Calculated properties

PBEsol ΔSCF on r²SCAN geometries gives a Ge dopant on a Si site neighboring a C vacancy defect in 4H-silicon carbide (P6_3mc) (4H polytype, charge 0, on the C site with 4 Si at 1.89 Å and the Si site with 4 C at 1.89 to 1.90 Å, atom: Si with 3 C at 1.87 to 1.99 Å, 1.9 Å from the defect) (remark: such values missed their lab check; the frozen core may make Si's shifts 10 to 20% too large) a core-level Si 2p binding-energy shift (relative to the same site in the perfect crystal) of -0.38 eV and a core-level Si 2p binding-energy shift (relative to the mean over Si's sites in the perfect crystal) of -0.36 eV.

binary-encounter-Bethe (BEB) theory on G0W0 levels//ωB97X-D3(BJ) predicts that gaseous TeH(OEt) (name: ethoxohydridotellurium) (remark: not checked against measurements) has an electron energy at the peak of the ionization cross section of 68 eV.

DFT (PBEsol) gives wurtzite GaN containing 16.7 at.% indium relative to total cations (Ga40In8N48 SQS (one configuration), (0001) film strained biaxially by +2%, homogeneous +P to -P or reverse switching through the layered hexagonal structure) (remark: the same calculation in r2SCAN+rVV10 missed its lab check; real films switch at far lower fields) an intrinsic coercive field from the path's steepest slope (forward) of 35.1 MV/cm and an intrinsic coercive field from the path's steepest slope (backward) of 35.1 MV/cm.

r²SCAN+rVV10 gives the band of the antisymmetric Ru-B stretch of B bonded to three Ru (mixed with the antisymmetric stretch of H bonded to B and Ru; the higher in wavenumber of 2 such; one mode per cell) at the reacting site after the step BH3 → BH2* + H* on adsorbate-free Ru(0001) (cell covering 1.0 square nanometres) (remark: such values missed their lab check in r2SCAN+rVV10; the product may have lower forms) a harmonic wavenumber of 451 cm-1 and a harmonic wavenumber with D in place of H of 417 cm-1.

DD-PBE0 on HSE06 geometries predicts that a Cd dopant on an In site in bixbyite indium(III) oxide (Ia-3) (charge 0, spin 1/2, on the In site with 6 O at a mean 2.19 Å, about C2 symmetry, nucleus: O with 1 Cd at 2.14 Å and 3 In at 2.19 to 2.24 Å, with the most spin, mean of 2 alike) has an isotropic ¹⁷O hyperfine coupling a of -28.4 MHz, an axial ¹⁷O hyperfine coupling b (A∥ = a + 2b) of -41.0 MHz, a quadrupole coupling eQVzz/h of ¹⁷O of -5.13 MHz and a net spin on the atom (in its Voronoi cell) of 0.249 electrons.

r²SCAN+rVV10//rev-vdW-DF2 predicts that the reaction SiI2N(CH3)2* → N(CH3)2* + SiI2* on Si-terminated Mo5Si3(110) (remark: the same calculation in rev-vdW-DF2 missed its lab check) has an activation barrier from the adsorbed reactant of 0.55 eV.

r²SCAN molecular dynamics gives one impact of a neutral 25 eV Ar atom on F-bearing amorphous Al2O3, rearranged (normal incidence, impact parameter 1.32 Å to F (0.7 Å above the top) and 1.45 Å to Al (0.5 Å below the top), slab at 0 K) (remark: one trajectory, not a mean; a learned potential made the glass) a greatest depth of the Ar (below the host's highest atom, negative above it) of 0.44 Å, a closest approach of the projectile to any Al atom of 2.13 Å, a closest approach of the projectile to any F atom of 1.79 Å, a closest approach of the projectile to any O atom of 1.81 Å, a greatest recoil energy of any of the slab's Al atoms of 1.17 eV and a greatest recoil energy of any of the slab's O atoms of 5.43 eV.

rev-vdW-DF2//r²SCAN+rVV10 predicts that the removal of one surface atom as MoBr4(g) on Mo(211) surface carrying 12.4 adsorbed bromine atoms per nm², with no termination before adsorption (simulation cell with a 0.97 nm² cross-section parallel to the surface) (remark: not checked against measurements; a rebuilt layer, which a real surface needn't reach; an upper bound; r2SCAN+rVV10's magnetism here may be an artefact) has a removal energy (at the easiest site found, with any ligands taken from the surface) of -0.32 eV.

rev-vdW-DF2 predicts that IrF* on Ir(100) (remark: this method missed its lab check) has a formation energy (against Ir(s), HF(g) and H2(g)) of -0.18 eV.

r²SCAN+rVV10 with HSE06 band edges predicts that a Bi dopant on a Se site in monoclinic arsenic selenide (P2_1/c) (2-fold As-coordinated 4e site, d_avg = 2.45 Å, each μ fixed at its elemental-phase value) (remark: not converged with the cell's size; not checked against measurements) has a formation energy with Fermi level in mid gap of 1.01 eV and a most stable charge with Fermi level in mid gap of 0.00 e.

r²SCAN+rVV10 gives the reaction CH3* → CH2* + H* (decomposition of an adsorbed fragment; the group's H moves to a surface Si atom that is bonded to its site, and its C atom bonds to a surface Si atom that is bonded to its site) at neighbouring atoms of two dimers in one row (Si-CH3 and Si-H) on otherwise clean Si(001)-(2×1) (calculated in a cell of 2.36 square nanometers) (remark: a state with two lone dangling bonds may have a lower, spin-polarized form) a change in the cell's outward dipole (with the products adsorbed, from the surface before the step) of 0.00 e Å.

DFT (PBEsol) gives the band of the Si-O stretch of O bonded to Ge and Si (mixed with the Ge-O stretch of O bonded to Ge and Si; one mode per cell) at the reacting site after the step Ge-O-H* + HfCl4 → Ge-O-HfCl3* + HCl (earlier: GeCl4 binds at O-H and loses Cl as HCl, then H2O replaces the grafted group's Cl with OH, releasing HCl (three times)) on hydroxylated α-cristobalite SiO2(101) (single silanols, 4.9 OH/nm²) (cell covering 1.6 square nanometres) (remark: the product may have lower forms) a mean length of the stretching bonds of 1.629 Å.

B3LYP-D4/C-PCM gives the aqueous cleavage of the Ge-O bond of Ge(OH)3-OSiH3 (a cluster model of SiGe's oxide) by acid hydrolysis with H3O⁺ (4 further explicit waters, etchant at 1 mol/L, associative path) (remark: this method missed its lab check; probably too high, as the hydronium must stay beside the bond) a Gibbs energy rise at 25 °C (between the two points that set ωB97M-V's barrier) of 49.0 kJ/mol.

optB88-vdW//rev-vdW-DF2 gives the reaction AlH3(N(CH3)3)* → AlH2(N(CH3)3)* + H* on Al/Ir-terminated IrAl(110) precovered with 6.8 Cl per nm² (1.02 nm² of surface per periodic cell) (remark: the same calculation in rev-vdW-DF2 missed its lab check on clean surfaces' barriers; the saddle has no imaginary mode on a rigid slab) an energy of the transition state less that on the clean surface, both relative to the gas of 0.17 eV.

DFT (r2SCAN) gives an O atom (bonded to 3 In; 2.89 Å from the defect) at an O vacancy with two H 2.1 and 4.1 Å away (charge +2; as one H on metal and a hydroxyl; the missing O was bonded to 1 In and 2 Ga; the metals nearest to the vacant site are Ga at 2.4 Å, In at 2.5 Å, Ga at 2.6 Å, In at 3.2 Å and In at 3.3 Å) in amorphous In-Ga-Zn oxide (In:Ga:Zn = 3:2:1) (remark: not checked against measurements; a learned potential made the glass; without the cell's charged background, about 0.2 eV higher per unit of positive charge; with the core hole its sign may differ) an initial-state O 1s binding-energy shift (relative to its element's mean in the defect-free film) of 0.17 eV and an initial-state O 1s binding-energy shift (relative to the same atom without the defect) of 0.14 eV.

r²SCAN on r²SCAN+rVV10 geometries gives an N atom (bonded to 2 C and Zr) of intact adsorbed Zr(NMe2)4 on bare β-Si3N4(0001) (coverage 0.67 per nm²) (remark: the surface is metastable, as it has a lower form; partly dissociated, with a bond stretched by over 18%) a Bader charge of N (ground state) of -1.25 e, a Bader charge of N (with the core hole, counting its charge) of -1.19 e and an adsorbate's gain of Bader electrons with the core hole (which overstates the charge transfer) of 0.28.

hybrid DFT (HSE06) predicts that interstitial hydrogen in amorphous indium tin zinc oxide (In:Sn:Zn = 1:1:1) (sample #3 (150 atoms), Fermi level at the CBM, relative to ½H2) (remark: a learned potential made the glass; not checked against measurements; includes a lasting rearrangement of the glass) has a formation energy at the most stable site (charge -1, as a hydroxyl beside two trapped electrons) of -0.46 eV.

DFT (r2SCAN) gives a Zn atom (bonded to 4 O; 3.29 Å from the defect) at interstitial H (charge +1; as a hydroxyl; nearest metals Ga at 2.5 Å, In at 2.7 Å, In at 3.0 Å, Zn at 3.0 Å and Ga at 3.1 Å) in amorphous multicomponent oxide with In, Ga and Zn cations in a mole ratio of 1:2:1 (remark: not checked against measurements; a learned potential made the glass; without the cell's charged background, about 0.2 eV higher per unit of positive charge; with the core hole its sign may differ) an initial-state Zn 1s binding-energy shift (relative to its element's mean in the defect-free film) of 0.23 eV and an initial-state Zn 1s binding-energy shift (relative to the same atom without the defect) of 0.23 eV.

PBEsol on r²SCAN geometries gives a Ta dopant on a Nb site in N3 Nb4 (I4/mmm) (most stable of the symmetry-inequivalent sites, chemical-potential limits from the pure elements or the onset of spontaneous vacancies, other compounds neglected) (remark: not checked against measurements) a solution energy (Nb-rich, Ta from bulk Ta) of 0.07 eV and a solution energy (N-rich, Ta from bulk Ta) of -1.97 eV.

hybrid DFT (HSE06) predicts that a F dopant on an O site neighboring an O vacancy defect in zircon-type hafnium orthosilicate (charge 0, spin 1/2, about Cs symmetry, nucleus: O with 1 Si at 1.63 Å and 2 Hf at 2.12 to 2.25 Å, 3.03 Å from the atom with the most spin, mean of 2 alike) (remark: this charge is never the stable one; the sign means little, as η is near 1) has a quadrupole coupling eQVzz/h of ¹⁷O of -2.89 MHz and a field-gradient asymmetry η of 0.99.

r²SCAN with semicore states gives an O atom (bonded to 3 Ga at 1.82 to 1.91 Å) in In-Ga-O in the amorphous phase (In:Ga at. ratio 1:5) (quenched sample no. 7, free of defects) (remark: such values missed their lab check; a learned potential made the glass) a quadrupole coupling C_Q of ¹⁷O of 4.73 MHz.

r²SCAN-D4 on a saddle from the learned potential OrbMol-v2 predicts that the bimolecular gas-phase exchange TiF4 + Ga(CH3)3 → Ti(CH3)F3 + Ga(CH3)2F (remark: not checked against measurements; DFT didn't confirm this saddle) has a transition-state electronic energy relative to the separated reactants (singlet path, step 2 of 2) of -2.8 kJ/mol.

transition-state theory with Eckart tunneling on PW6B95-D3(BJ)//ωB97X-D3(BJ) predicts that the gas-phase ligand exchange Ir(Me-amd)(CO)2 + SiH3N(CH3)2 → Ir(N(CH3)2)(CO)2 + SiH3N(C(CH3)(NCH3))(CH3) (Me-amd: N,N'-dimethylacetamidinate) (remark: not checked against measurements; a far lower saddle may exist) has a log10 of the rate constant in cm³ molecule⁻¹ s⁻¹ (100 °C, high-pressure limit) of -27.6, a log10 of the rate constant in cm³ molecule⁻¹ s⁻¹ (200 °C, high-pressure limit) of -25.4, a log10 of the rate constant in cm³ molecule⁻¹ s⁻¹ (300 °C, high-pressure limit) of -23.9 and a log10 of the rate constant in cm³ molecule⁻¹ s⁻¹ (400 °C, high-pressure limit) of -22.8.

hybrid DFT (HSE06) gives Mg on Ga's site next to Mg on Ga's site in zinc-blende GaP (F-43m) (charge -1, spin 1/2, about C2v symmetry, nucleus: P with 4 Ga at 2.35 to 2.37 Å, 3.76 Å from the atom with the most spin, mean of 4 alike) (remark: probably depends on the cell's size; the isotropic part lacks core polarization) an isotropic ³¹P hyperfine coupling a of 6.13 MHz and an axial ³¹P hyperfine coupling b (A∥ = a + 2b) of 10.7 MHz.

r²SCAN+rVV10 predicts that the reaction In-O + H2S → In-SH + H-O of one molecule with one In-O bond in amorphous InGaZnO4 (at one 2.19 Å bond picked as typical, with the attacked In bonded to 6 O, and the leaving O to 4 In at angles of 108°, 112° and 139° to the bond) (remark: barely checked against measurements; a learned potential made the glass; other bonds change too; probably about 0.2 eV too low, to judge by coupled cluster on molecules; the search is unsure in glasses with a metal; the attacked bond doesn't fully break) has a transition-state energy (relative to the free gas and the empty glass) of 2.62 eV and an activation barrier (from the molecule's lowest state beside the bond) of 0.32 eV.

ωB97X-D3(BJ) gives gaseous Fe(C6H6)(C4H6) (name: (benzene)(butadiene)iron) a zero-point energy of 5.268 eV.

PBE0-D3(BJ) on r²SCAN+rVV10 geometries gives the reaction Si-O + H2 → Si-H + H-O of one molecule with one Si-O bond in amorphous MgSiO3 (at one 1.68 Å bond picked as typical, with the attacked Si bonded to 4 O, and the leaving O to 2 Si and 1 Mg at angles of 90° and 154° to the bond) (remark: a learned potential made the glass) a calculated gap of the cell at Γ (before the molecule comes) of 6.18 eV, a calculated gap of the cell at Γ (with the molecule beside it, before it reacts) of 6.32 eV, a calculated gap of the cell at Γ (at the transition state) of 6.27 eV and a calculated gap of the cell at Γ (in the product) of 6.28 eV.

PBEsol ΔSCF on r²SCAN+rVV10 geometries predicts that an N atom (in C8H24N4Ta; bonded to 2 C and Ta; N-C 1.45 Å, N-Ta 2.03 Å) of the adsorbed product of the step O-H* + Ta(NMe2)5 → O-Ta(NMe2)4* + HNMe2 on hydroxylated wurtzite ZnO(0001), with 5.6 bridging OH per nm² (coverage 0.92 per nm²) (remark: its lab check passed, but had no case like this; the slab has an unscreened polarization field; the slab's own field lowers the top's lines by roughly 0.2 eV against the substrate's; the product may have lower forms) has a core-level N 1s binding energy (from the vacuum level of the adsorbate-free surface, calibrated to one measured line) of 400.96 eV.

DFT (r2SCAN) predicts that a N dopant on an O site neighboring an O vacancy defect in monoclinic hafnia (P2_1/c) (at O sites with 3 Hf neighbors (average 2.08 Å) and 3 Hf neighbors (average 2.08 Å), spin moment 0 μB in the +3 charge state and 1 μB in the +2 charge state, with the +2 charge state in a metastable structure) (remark: one charge is never the lowest (negative U); from an extrapolated curve; such barriers missed their lab check, and real ones can be far lower) has a classical capture barrier from the configuration-coordinate curves (electron capture at charge +3) of 0.08 eV.

r²SCAN ΔSCF gives a Ga atom (with a share of the trapped electrons; neighbours O at 1.86, 1.87 and 1.89 Å; nearest metal Ga at 2.58 Å; 2.88 Å from the defect) at interstitial H (charge -1; as a hydroxyl; nearest metals Zn at 2.6 Å, Ga at 2.6 Å, Zn at 2.7 Å, Zn at 2.8 Å and Ga at 2.9 Å) in amorphous Ga-Zn oxide (Ga:Zn = 1:1) (remark: not checked against measurements; a learned potential made the glass; metals trap two of the electrons; without the cell's charged background, about 0.2 eV higher per unit of positive charge) a core-level Ga 2p binding-energy shift (relative to its element's mean in the defect-free film) of -0.46 eV.

harmonic transition-state theory on r²SCAN+rVV10//rev-vdW-DF2 predicts that OH* dissociation into H* and O* on C-covered Rh(211) (7.5 C atoms nm⁻²) (1.07 nm² of surface per periodic cell) (remark: the same calculation in rev-vdW-DF2 missed its lab check on clean surfaces' barriers; the surface itself rearranges; the search may have missed a lower arrangement of the layer; may include a further rebuilding of the surface; the slab's lower magnetic state isn't used) has a log10 of the forward rate constant in s⁻¹ (200 °C) of -0.1, a log10 of the forward rate constant in s⁻¹ (300 °C) of 2.1, a log10 of the forward rate constant in s⁻¹ (400 °C) of 3.7 and a log10 of the backward rate constant in s⁻¹ (300 °C, per site at unit coverages) of 1.8.

DFT (r2SCAN) gives a Zn atom (bonded to 4 O; 3.83 Å from the defect) at interstitial H (charge +1; as a hydroxyl; nearest metals In at 2.5 Å, Ga at 2.5 Å, In at 2.6 Å, In at 2.7 Å and Zn at 2.8 Å) in amorphous multicomponent oxide with In, Ga and Zn cations in a mole ratio of 3:1:2 (remark: not checked against measurements; a learned potential made the glass; without the cell's charged background, about 0.2 eV higher per unit of positive charge; with the core hole its sign may differ) an initial-state Zn 1s binding-energy shift (relative to its element's mean in the defect-free film) of -0.14 eV and an initial-state Zn 1s binding-energy shift (relative to the same atom without the defect) of -0.01 eV.